DFT results

compound  space group  case  theory  E_vac − EF [eV]
RuNb3(001) surface  Cmcm  6.8 Å film  DFT (LDA)  4.28
Ga4Ir5Ru(110) surface  P4/mmm  8.0 Å film  DFT-r2SCAN  4.97